Formula  Space group  System  Theory  Remark  Result
YAl₃N₄  Cm  substitutional Pb impurity at the Al site, ordered alloy, Wyckoff position 2a, neighbors: 4 N, mean distance 1.96 Å, optimal growth conditions for incorporation on this site, element-referenced chemical potentials Pb: 0 eV, Al: -2.23 eV  r²SCAN with HSE06 band edges  the host itself is unstable; the chemical potentials are unsure; the defect may not keep this charge in a larger cell; not checked against measurements  formation energy with Fermi level at valence band top (charge -3) 12.03 eV
a shorted capacitor of wurtzite Zn0.67Mg0.33O (0001) between V-ended VN(111) electrodes  -  8 cation planes thick, ordered alloy with zigzag chains of the rarer cation, rock-salt VN strained to fit the film, single domain  PBEsol on r²SCAN+rVV10 geometries  not checked against measurements; an electrode reconstructed; an interface reacted; carriers spilled into the film in r2SCAN+rVV10, so barriers and fields reflect a pinned band edge, not the interface  out-of-plane electric field in the film (negative if it opposes the polarization) 7.4 MV/cm
GeSe₂ (amorphous)  -  reaction Ge-Se + NH3 → Ge-NH2 + H-Se of one molecule with one Ge-Se bond, IS, molecule beside a single 2.37 Å bond chosen for low ETS, 4 Se around the attacked Ge and 2 Ge around the leaving Se, whose other bond lies at 101° to this one  r²SCAN+rVV10  a learned potential made the glass  distance from the attacked Ge to the leaving Se 2.43 Å; distance from the attacked Ge to the molecule's N 2.21 Å; distance from the molecule's N to the transferred H 1.02 Å; distance from the leaving Se to the transferred H 3.29 Å
gaseous Y(vinyl)3⁺  -  doublet, rearranged, cation of: trivinylyttrium  ωB97X-D3(BJ)  -  shortest Y-C distance 2.222 Å
a-GaZnO (Ga:Zn = 1:5)  -  O atom (bonded to 4 Zn; 3.97 Å from the defect) at an O vacancy (charge 0; the missing O was bonded to 4 Zn; nearest metals Zn at 1.3 Å, Zn at 1.7 Å, Zn at 1.8 Å, Zn at 2.9 Å and Zn at 3.5 Å)  DFT-r2SCAN  not checked against measurements; a learned potential made the glass; with the core hole its sign may differ  initial-state O 1s binding-energy shift (relative to its element's mean in the defect-free film) -0.07 eV; initial-state O 1s binding-energy shift (relative to the same atom without the defect) 0.01 eV
CuInP₂Se₆ (monolayer, CuInP₂S₆-type)  -  ε_biaxial = -1%, nonpolar geometry using the polar state's lattice vectors  DFT-r2SCAN  not checked against measurements  energy relative to the polar form 134.12 meV per 10-atom cell
a-SiO₂ with 2.1 OSiMe3/nm² and 2.1 OH/nm²  -  O atom (in C3H6O; bonded to C, and to Si of the surface) of reacted acetone (turned into C4H9O (with CH3 from the slab, on Si)), surface coverage 0.69 nm⁻²  HSE06 ΔSCF on r²SCAN+rVV10 geometries  not checked against measurements; one small patch, and a learned potential made the glass; the surface is metastable, as it has a lower form; other products may be lower  core-level O 1s binding-energy shift (relative to O bonded to C in gaseous acetone) -1.37 eV
CaAu₂  Imma  -  DFT-r2SCAN  not checked against measurements  product ρλ of resistivity and mean free path (constant mean free path, along a) 12.8 ×10⁻¹⁶ Ω m²; product ρλ of resistivity and mean free path (constant mean free path, along b) 21.9 ×10⁻¹⁶ Ω m²; product ρλ of resistivity and mean free path (constant mean free path, along c) 15.0 ×10⁻¹⁶ Ω m²; product ρλ of resistivity and mean free path (constant mean free path, averaged over directions) 15.8 ×10⁻¹⁶ Ω m²
gas-phase dissociation YPhCl2⁻ (rearranged) → YPhCl⁻ (rearranged) + Cl  -  -  ωB97M-V//ωB97X-D3(BJ)  not checked against measurements  dissociation energy at 0 K 5.39 eV
gallium replacing one host atom in the outermost plane of the titanium (0001) surface  -  -  RPBE on rescaled rev-vdW-DF2 geometries  the same calculation in rev-vdW-DF2 missed its lab check on pure metals; magnetic, but relaxed without spin; not fully relaxed  substitution energy (Ga taken from gaseous GaH3 minus 3/2 H2, Ti returned to solid Ti) -2.73 eV; segregation energy (from the like site 4.5 Å deep, negative if this site is favored) -0.51 eV
Ti_ad on free-standing ML 2H-WSe₂ at 2% tensile biaxial strain  -  -  DFT-HSE06  such values missed their lab check  transition level above valence band (+1/0) 0.52 eV; transition level below conduction band (+1/0) 1.27 eV; transition level relative to the vacuum level (+1/0) -5.04 eV
3-atom Rh cluster on θ-TaN(0001) with a full layer of NH in the sites of the next N  -  lowest-energy structure found, unreacted with the surface  DFT-PBEsol  the same calculation in r2SCAN+rVV10 missed its lab check; the intact adatom is only metastable; an idealized termination  binding energy per atom against isolated adatoms (positive if bound) 1.76 eV
cubic zinc-blende ZnO with 4.17% of the cations substituted by Li and 4.17% by Al  -  0 GPa, Zn₄₄Li₂Al₂O₄₈ quasirandom supercell, single configuration  r²SCAN+rVV10  -  volume per cation site 23.12 Å³
HfZrO4  Pc  F on O's site next to La on Hf's site, an ordered alloy, in its lowest form at each charge  DFT-HSE06  not checked against measurements  lowest principal value of the elastic dipole (positive if it expands the crystal) (charge 0) 15.2 eV; middle principal value of the elastic dipole (positive if it expands the crystal) (charge 0) 19.6 eV; highest principal value of the elastic dipole (positive if it expands the crystal) (charge 0) 21.2 eV
β-gallium oxide  C2/m  substitutional Be impurity at the Ga site complexed with an O-site vacancy, with the Ga site 4-coordinated by O (⟨d⟩ = 1.84 Å) and the O site 3-coordinated by Ga (⟨d⟩ = 1.91 Å), net spin moment 1 μ_B at q = 0, 0 μ_B at q = -1, q = -1 metastable  DD-r²SCAN  one charge is never the lowest (negative U); the host also self-traps holes; such values missed their lab check  emission width at 0 K (hole capture at charge -1) 0.56 eV
transition state of the gas-phase reaction Hf(CH3)2Cp2 + SiCl(OSiH3)3 → Hf(CH3)2CpCl + Si(OSiH3)3(cyclo[CHCHCHCHCH])  -  singlet path, step 2 of 2; second reactant: a molecular model of a chloride; surface modeled: silica  ωB97X-D3(BJ)  -  Hf-C distance (bond that the reaction breaks) 2.54 Å; Hf-C Mayer bond order (bond that the reaction breaks) 1.07; Si-Cl distance (bond that the reaction breaks) 3.49 Å; Si-Cl Mayer bond order (bond that the reaction breaks) 0.07; Hf-Cl distance (bond that the reaction forms) 3.21 Å; Hf-Cl Mayer bond order (bond that the reaction forms) 0.33
a-GaZnO (Ga:Zn = 5:1)  -  Ga atom (bonded to 5 O; to 4 O without the defect; 3.33 Å from the defect) at interstitial H (charge -1; as a hydroxyl; nearest metals Zn at 2.5 Å, Ga at 2.5 Å, Ga at 2.5 Å, Ga at 2.6 Å and Ga at 2.8 Å)  DFT-r2SCAN  such values missed their lab check; a learned potential made the glass; metals trap two of the electrons; includes a lasting rearrangement of the glass  quadrupole coupling C_Q of ⁷¹Ga 8.6 MHz; field-gradient asymmetry η 0.49
oxidation of the Ge–Si bond in the SiGe cluster model Ge(OH)F₂-SiH₃ by H₂O₂ in aqueous solution  -  multistep oxidation in 1 M etchant with 3 extra explicit solvent waters  ωB97M-V/SMD//B3LYP-D4  this method missed its lab check  Gibbs energy of the reactant complex relative to the separated reactants (25 °C) 17.7 kJ/mol; Gibbs energy of the first intermediate relative to the separated reactants (with the bond broken and nothing in its place, 25 °C) -29.7 kJ/mol; Gibbs energy of the second intermediate relative to the separated reactants (with the bond broken and nothing in its place, 25 °C) -46.0 kJ/mol; Gibbs energy of the third transition state relative to the separated reactants (Si-O forms, Si-O breaks and 2 H transfers, 25 °C) 19.4 kJ/mol; Gibbs energy of the third intermediate relative to the separated reactants (with the bond broken and nothing in its place, 25 °C) -37.6 kJ/mol; Gibbs energy of the fourth transition state relative to the separated reactants (2 H transfers, 25 °C) -32.6 kJ/mol
bare Ir(111)  -  band of the antisymmetric C-H stretch of CH3 bonded to C (mixed with the symmetric C-H stretch of CH2 bonded to C and Ir; 2 modes per cell) at the reacting site before the step Et* + H* → C2H6 (earlier: C2H6 dissociates at a bond to H), 1.0 nm² cell  r²SCAN+rVV10  such values missed their lab check in r2SCAN+rVV10  harmonic wavenumber of the band's lowest mode 3000 cm-1; harmonic wavenumber of the band's highest mode 3025 cm-1
amorphous In-Zn oxide (In:Zn = 2:1)  -  24 Zn atoms, defect-free, quenched sample 5  DFT-r2SCAN  such values missed their lab check; a learned potential made the glass  mean size of the quadrupole coupling C_Q of ⁶⁷Zn (over all) 21.7 MHz; mean size of the quadrupole coupling C_Q of ⁶⁷Zn (over the 17 bonded to 4 O) 22.8 MHz; mean size of the quadrupole coupling C_Q of ⁶⁷Zn (over the 7 bonded to 5 O) 18.9 MHz
CH₃OH(ads) → CH₂OH(ads) + H(ads) on Ru(0001) with 1.3 nm⁻² of preadsorbed 2,4-dimethylpentadienyl  -  1.59 nm² cell, dmpd: 2,4-dimethylpentadienyl  harmonic transition-state theory on r²SCAN+rVV10//rev-vdW-DF2  the same calculation in rev-vdW-DF2 missed its lab check on clean surfaces' barriers; any barrier to entering the layer is left out  log10 of the reaction probability per collision from the gas (300 °C, if the layer doesn't block it) -2.1
zinc-blende GeSi  F-43m  interstitial C, ordered model, charge +1, 1 unpaired electron  r²SCAN + T-matrix  not checked against measurements; leaves out scattering by the defect's spin or reorientation; the real, disordered material conducts heat much less well  lowest resonant phonon-scattering frequency (sharp or broad, from the scattering phase shifts) 2.1 THz
4H-silicon carbide  P6₃mc  interstitial C complexed with the F interstitial, 4H polytype, charge -3, atom: C with 1 C at 1.49 Å and 4 Si at 1.71 to 2.18 Å, part of the defect  r²SCAN ΔSCF  such values missed their lab check  core-level C 1s binding-energy shift (relative to the mean over C's sites in the perfect crystal) -3.07 eV; initial-state part of the C 1s shift (relative to the mean over C's sites in the perfect crystal) -2.82 eV; final-state (screening) part of the C 1s shift (relative to the mean over C's sites in the perfect crystal) -0.25 eV
gas-phase dissociation Nb(NtBu)Cl → Nb(NtBu) + Cl  -  -  CCSD(T)//ωB97X-D3(BJ)  not checked against measurements; some of this molecule's thresholds have a large triples correction  bond dissociation energy at 0 K 4.74 eV
isolated Au adatom on monolayer MoS₂ under 3% biaxial tensile strain  -  -  HSE06//r²SCAN+rVV10  the same calculation in r2SCAN+rVV10 missed its lab check on barriers  hopping diffusion barrier in the easiest direction 0.070 eV
unsupported MgO(100) film (NaCl structure, Fm-3m, 7 cation layers)  -  1 Sr (on Mg) per 79 Å² 3×3 cell, clean faces, dopants at the film centre  r²SCAN+rVV10  not checked against measurements  solution energy (taking up rock-salt SrO and giving off rock-salt MgO) 2.923 eV per Sr; magnitude of the change on doping in the vacuum-level step 0.00 eV
amorphous InGaZnO_x (In/Ga/Zn molar ratio 1/4/1)  -  O atom (bonded to 1 In and 3 Ga; 3.17 Å from the defect) at an O vacancy (charge +2; the missing O was bonded to 1 In, 1 Ga and 1 Zn; nearest metals Zn at 2.2 Å, In at 2.4 Å, Ga at 2.7 Å, Ga at 3.2 Å and Ga at 3.8 Å)  LAK on r²SCAN geometries  such values missed their lab check; a learned potential made the glass; the sign means little, as η is near 1  quadrupole coupling C_Q of ¹⁷O 2.07 MHz
methylated silica glass (SiCOH) with equal numbers of methyl groups and Si atoms (simulation cell Si₂₂C₂₂O₃₃H₆₆)  -  reaction Si-O + CH3OH → Si-OCH3 + H-O of one molecule with one Si-O bond, at the activated complex for one 1.63 Å bond taken because it yields a low product, the attacked Si being bonded to 4 O and the leaving O to 2 Si at an angle of 128° to that bond  r²SCAN+rVV10  the glass is a bond-switching model  imaginary wavenumber with the rest of the glass held still 517 cm-1; distance from the attacked Si to the leaving O 2.02 Å; distance from the attacked Si to the molecule's O 1.82 Å; distance from the molecule's O to the transferred H 1.12 Å; distance from the leaving O to the transferred H 1.31 Å
amorphous In-Ga-Zn oxide (In:Ga:Zn = 1:1:2)  -  O atom (neighbours Zn at 1.89 Å (which has 4 O), In at 2.12 Å (6 O), In at 2.13 Å (6 O)), defect-free, quenched sample 8  DFT-r2SCAN  not checked against measurements; a learned potential made the glass  initial-state O 1s binding-energy shift (relative to its element's mean in the defect-free film) -0.94 eV
amorphous InGaZnO_x (In/Ga/Zn molar ratio 1/3/6)  -  Zn atom (bonded to 4 O; 3.72 Å from the defect) at interstitial H (charge -1; as a hydroxyl; nearest metals Zn at 2.3 Å, Zn at 2.5 Å, Ga at 2.6 Å, Ga at 2.6 Å and Zn at 2.7 Å)  DFT-r2SCAN  not checked against measurements; a learned potential made the glass; it may ionize in a larger cell; metals trap two of the electrons, and in HSE06 such forms are almost never as stable as charge +1; without the cell's charged background, about 0.2 eV higher per unit of positive charge; with the core hole its sign may differ  initial-state Zn 1s binding-energy shift (relative to its element's mean in the defect-free film) 0.16 eV; initial-state Zn 1s binding-energy shift (relative to the same atom without the defect) 0.05 eV
Si(100)-(2×1), with one OH and one H on each dimer, and every OH on the same side of the row  -  band of the symmetric Mo-O stretch of O bonded to Mo and Si (mixed with the Si-O stretch of O bonded to Mo and Si; one mode per cell) at the reacting site after the step O-H* + O-MoO2Cl* → (O)2MoO2* + HCl (earlier: MoO2Cl2 binds at O-H and loses Cl as HCl), 1.2 nm² cell  DFT-PBEsol  the product may have lower forms  harmonic wavenumber 596 cm-1
a parallel bilayer of GaSe-type GaTe in AbbA BccB stacking  -  sites lettered from the bottom, anions in capitals  HSE06 on r²SCAN+rVV10 geometries  not checked against measurements  valence band maximum relative to the vacuum above (at 0.12 of the way from Γ to K) -5.351 eV; share of the valence band maximum on layer 1 from the bottom 48 %; share of the valence band maximum on layer 2 from the bottom 52 %; conduction band minimum relative to the vacuum above (at M) -3.690 eV; share of the conduction band minimum on layer 1 from the bottom 66 %; share of the conduction band minimum on layer 2 from the bottom 34 %